Simulation summary

Crystal  Space group  System  Functional  E_f [eV]
TaWRu6  P4/mmm  neutral W-on-Ru antisite (next to 8 Ru, 2 Ta and 2 W), 32-atom cell, from the pure elements  PET-OMat-S (machine-learned potential)  0.53